First-principles data

Compound; Symmetry; Method; Mean atomic volume [Å3/atom]
cubic Sr7PbO8; #225; r2SCAN; 17.2
rhombohedral Sr2Zr3N5; #166; r2SCAN; 14.0